Calculated properties

Q: What does DFT (r2SCAN) give for Li₂InGaTe₄ (I4̄) (remark: without LO-TO splitting)?
A: The maximum zone-center phonon frequency (no LO-TO splitting) is 322 cm-1.

Task: estimate the hybrid DFT (HSE06) result for Ba₂AgCu (R3m) (biaxial ε_∥ = -1%, (112̄0) plane) (remark: without LO-TO splitting).
Answer: maximum zone-center phonon frequency (no LO-TO splitting) 128 cm-1